Computed values

## interstitial O in amorphous In-Ga-Zn oxide (In:Ga:Zn = 5:1:6), at a site where it rests at charge 0 as a peroxide ion, with O bonded to Zn at 2.00 Å, In at 2.18 Å, and O bonded to Zn at 2.05 Å, In at 2.20 Å, In at 2.34 Å, Fermi level at the conduction band minimum, against ½O2
r²SCAN results
remark: a learned potential made the glass; not checked against measurements, and a related check on crystals missed; a single hole may be bound too weakly; one site in one model; includes a lasting rearrangement of the glass
energy of formation for charge state -1: 0.28 eV

## free-standing (100) slab of nonpolar orthorhombic (Pbcn) Hf0.5Zr0.5O2 with 2 cation layers, orientation given in the axes of a 4.9 × 5.7 × 5.2 Å cell, Hf planes alternating with Zr planes, both faces clean
LDA on r2SCAN+rVV10 geometries results
remark: not checked against measurements
parent bulk phase energy with the monoclinic (P21/c) bulk set to zero: 194.4 meV per cation

## the gas-phase ion-pair formation e⁻ + IrF3(NH2) → IrF3⁻ + NH2⁺ + e⁻
r2SCAN-D4//ωB97X-D3(BJ) results
remark: not checked against measurements; a ground state's spin is unsure
thermochemical onset at 0 K: 11.67 eV

## RuF5 + CH3CH2I + H2 thermal ALD of Ru on an Ru(0001) substrate, reactants dosed in the order listed, doses: 10 Pa for 2 s then 100 Pa for 10 s then 100 Pa for 10 s, with 5 s purges
a mean-field microkinetic model on optB88-vdW//rev-vdW-DF2 (worse than guessing on published processes) results
remark: this model missed its lab check; no growth of Ru; that may be false, as this functional puts deposition too far uphill; not yet steady; a gap in growth may be false, as a full layer can jam in the model
net growth per cycle of ruthenium at a deposition temperature of 300 °C: 0.029 atoms/nm²

## hydroxylated α-Al2O3(0001) slab bearing 15.3 bridging OH per square nanometer of surface, band of the O-H stretch of OH bonded to two Al (the higher in wavenumber of 2 such; 2 modes per cell) at the reacting site before the step O-H* + O-HfCl3* → (O)2HfCl2* + HCl (earlier: HfCl4 binds at O-H and loses Cl as HCl), A_cell = 1.4 nm²
GGA-PBEsol results
d_avg of the bonds involved in the stretching mode: 0.968 Å

## (0001) face of bare cobalt, ordered monolayer of the amine C12H27N (R-NH2 → RNH2*, R = dodecyl), surface density 5.44 molecules per nm², 2 in each cell
r2SCAN+rVV10 on rev-vdW-DF2 geometries results
remark: this kind of calculation missed its lab check; such changes were mostly too negative
work function shift relative to the uncoated surface: -3.31 eV

## Si–O bond cleavage in Si(OSiH3)(OH)2-OH (a cluster model of SiO2) by HF together with H3O⁺ in aqueous solution, 3 additional explicit water molecules, 1 M preassociated etchant, associative pathway
PBE0-D3(BJ)/SMD//B3LYP-D4 results
remark: this method missed its lab check
Gibbs free energy barrier at 25 °C (largest rise from the reactants or any preceding minimum): 67.8 kJ/mol
base-10 logarithm of the per-bond Eyring rate in s⁻¹ at 25 °C and a pre-associated etchant concentration of 1 mol L⁻¹: 0.9

## bixbyite In2O3, Ge_In–F_i, net charge 0, on the indium lattice site with 6 In–O bonds of 2.18 Å
r²SCAN results
q_Bader(O) for one atom 3.0 Å from the defect center: -1.29 e
q_Bader(O) for one atom 3.3 Å from the defect center: -1.29 e
q_Bader(In) for one atom 3.5 Å from the defect center: 1.96 e
q_Bader(O) for one atom 3.7 Å from the defect center: -1.28 e
q_Bader(O) for one atom 3.9 Å from the defect center: -1.29 e
q_Bader(O) for one atom 4.0 Å from the defect center: -1.27 e

## gas-phase reaction cyclo[C(C(CH2)(CH3))CHCHC(CH3)CHCH] → cyclo[C(C(CH2)2)CHCHC(CH3)CHCH] + H
a collision-limit estimate on PBE0-D3(BJ) with Lindemann falloff results
remark: not checked against measurements
log10 of an upper bound on the rate constant in s⁻¹ at 300 °C, in 100 Pa of N2: -15.6

## CO adsorbed on Mo(321), lateral cell area: 1.11 nm²
rev-vdW-DF2 results
work function for an areal density of 16.2 adsorbates per nm²: 6.49 eV
average QTAIM (Bader) charge per adsorbate at 16.2 nm⁻²: -0.53 e

## α-AlF3(01-12) with a single AlF3 ad-unit, reaction Al* + NMe3(g) → Al(NMe3)* at the added Al atom (originally bonded to 5 F), A = 1.92 nm² per surface cell
HSE06-D3(BJ)//r2SCAN+rVV10 results
remark: not checked against measurements; a state may be metastable
ΔE_rxn for the ligand-uptake step: -1.21 eV

## Al (Fm-3m), free-standing (111) slab, 0.92 nm thick,, 4 ML thick
r²SCAN results
relaxed interlayer spacing d_1,2 (layers numbered from the top): 2.332 Å
relaxed interlayer spacing d_2,3 (layers numbered from the top): 2.311 Å
relaxed interlayer spacing d_3,4 (layers numbered from the top): 2.332 Å